compound; case; method; remark; result
amorphous multicomponent oxide with In, Ga and Zn cations in a mole ratio of 1:3:2; "O atom (bonded to 1 Ga and 2 Zn; 3.22 Å from the defect) at an O vacancy holding two H (charge 0; as two H on metals; the missing O was bonded to 1 Ga and 3 Zn; nearest metals Ga at 1.8 Å, Zn at 2.0 Å, Zn at 2.2 Å, Zn at 2.2 Å and Ga at 3.0 Å)"; DFT-r2SCAN; "not checked against measurements; a learned potential made the glass; with the core hole its sign may differ"; "initial-state O 1s core-level binding energy shift relative to the O average in the defect-free film -0.12 eV; initial-state contribution to the O 1s binding energy shift, referenced to the same atom with no defect present 0.17 eV"
amorphous InGaZnO4 with 6.9 OH groups/nm²; "surface O atom (bonded to Ga and In, and to Zr of the adsorbate; 0.4 Å below the adsorbate-free surface's top heavy atom) beside reacted Zr(NMe2)4 (turned into C8H25N4Zr (with H from the slab, on Ga and O)), coverage 0.86 per nm²"; r²SCAN ΔSCF on r²SCAN+rVV10 geometries; "its lab check passed, but had no case like this; one small patch, and a learned potential made the glass; the surface is metastable, as it has a lower form; other products may be lower"; "O 1s XPS binding energy referred to the vacuum level of the surface before adsorption and calibrated to a single measured peak 534.50 eV; O 1s binding energy shift relative to the substrate peak -0.04 eV; initial-state contribution to the O 1s core-level shift relative to the substrate peak -0.17 eV; O 1s XPS shift due to final-state effects, measured from the substrate's own peak 0.13 eV"